First-principles data

## Cd2 Mg1 Se2 Te1 (space group Cm)
DFT (PBEsol) results
volume: 29.6 Å³/atom

## Mo1 N8 W3 (space group P-6m2)
DFT (PBEsol) results
formation energy: -0.49 eV/atom

## Cu1 La1 Se2 (space group Pmma)
r2SCAN meta-GGA results
remark: without LO-TO splitting
highest zone-center phonon frequency: 304 cm-1

## Ni3Sb (space group I4/mmm)
r²SCAN+rVV10 results
calculated band gap: 0.00 eV

## BaSrCd4Ag2Zn2 (space group Amm2)
DFT (PBEsol) results
volume: 23.9 Å³/atom

## InAl2PAs2 (space group Imm2)
GFN1-xTB (tight binding) results
volume: 22.8 Å³/atom

## Al1 N1
HSE06 hybrid DFT results
calculated smallest direct gap: 5.615 eV
expt.: band gap 6.28 eV (hexagonal, 0 K)

## Ba4 Ca1 S2 Se3 (space group Cm), lattice fixed to that of CaPb4Se3S2
r2SCAN meta-GGA results
lowest optical phonon at the zone centre (negative if imaginary): 53.90 cm⁻¹
mean electronic relative permittivity: 5.246
long-wavelength refractive index (mean over directions): 2.291

## YSc2InN4 (space group I-4m2), -2.4% biaxial strain in the (001) plane, other dimensions held
DFT (PBEsol) results
energy relative to the unstrained cell: 22.25 meV/atom
mean in-plane stress, positive in tension: -12.58 GPa

## Ga3 Ge3 S1 Sb3 Se2 (space group P31m)
SevenNet-0+D3(BJ) (machine-learned potential) results
volume: 25.4 Å³/atom

## Br2 Ga1 I1 (space group P-1), at p = 2 GPa
rVV10 results
remark: without LO-TO splitting
highest zone-center phonon frequency: 295 cm-1

## Cu1 Nb1 (space group Cmcm), lattice fixed to that of NbIr
mTASK results
density of states within about 0.2 eV of the Fermi level: 0.824 states/eV per atom
mean Fermi velocity: 3.234 10⁵ m/s

## Ag1 Au1 Ca2 Te6 Y2 (space group Amm2), +1% (001) biaxial strain
DFT (PBEsol) results
remark: doubtful
mean electronic relative permittivity: 11.22
long-wavelength refractive index (mean over directions): 3.349

## Ag1 In1 Sn1 (space group P42/mmc)
HSE06 hybrid DFT results
density of states within about 0.2 eV of the Fermi level: 0.387 states/eV per atom

## Al3 Bi4 Ga3 P2 (space group P3m1)
DFT (PBEsol) results
remark: without LO-TO splitting
highest zone-center phonon frequency: 397 cm-1

## Al1 Bi1 In1 P1 (space group Pmc21)
PET-OMat-S (machine-learned potential) results
lowest optical phonon at the zone centre (negative if imaginary): 26.03 cm⁻¹

## Sn1 Sr4 Te5 (space group I4/mmm)
r²SCAN+SOC results
hole mass (harmonic mean over directions): 0.140 m_e

## In3 La4 Pt1 (space group Pmm2)
MACE-MPA-0 (machine-learned potential) results
remark: doubtful: it relaxed to a cell whose proportions differ from the given one's by over 8%; without LO-TO splitting
highest zone-center phonon frequency: 137 cm-1

## KGdTe2 (space group R-3m), -0.8% uniaxial strain along [0001]
HSE06 hybrid DFT results
remark: without LO-TO splitting
highest zone-center phonon frequency: 149 cm-1

## Ag3 As2 O8 Sc1 (space group C2/m), at p = 2 GPa
TASK results
calculated smallest direct gap: 2.426 eV

## Al1 Nb1 (space group Fd-3m), lattice fixed to that of WAl
vdW-DF2 results
remark: without LO-TO splitting
highest zone-center phonon frequency: 327 cm-1

## As1 Bi1 In3 P1 (space group Imm2)
optB88-vdW results
volume: 32.1 Å³/atom

## C2 Ge1 S1 Ti4 (space group P-6m2)
r2SCAN meta-GGA results
phonon-limited resistivity at 300 K: 34.6 μΩ cm

## K2 O2 Zn1 (space group Ibam)
DD-RSH-CAM results
calculated smallest direct gap: 5.756 eV

## Mg1 Zn1 Zr1 (space group P4/nmm), +3.6% (001) biaxial strain
HSE06 hybrid DFT results
calculated band gap: 0.00 eV

## In1 O1 (space group I4/mmm), at p = 8 GPa
HSE06 hybrid DFT results
calculated smallest direct gap: 2.208 eV

## InBPAs (space group Pmm2)
PET-MAD-S 1.6 (machine-learned potential) results
formation energy: 0.02 eV/atom

## Au1 In1 Ni1 (space group F-43m)
optB88-vdW results
volume: 18.4 Å³/atom

## Sc2Pd2Zn (space group C2/m)
r2SCAN meta-GGA results
lattice constant a: 6.973 Å
lattice constant b: 7.646 Å
lattice constant c: 4.248 Å
density: 6.802 g/cm³
mean distance to the nearest neighbour: 2.631 Å
mean distance from Pd to its 10 nearest neighbours: 2.783 Å

## Ag1 C1 F1 O3 Sr1 (space group P-6m2)
HSE06 hybrid DFT results
calculated band gap: 3.52 eV

## Li1 Mg3 O4 Tl1 (space group Cm)
DD-r²SCANH+SOC results
calculated smallest direct gap: 4.748 eV

## RuCoAl (space group Cmcm), +1.6% biaxial strain in the (001) plane, other dimensions held
HSE12 results
calculated band gap: 0.00 eV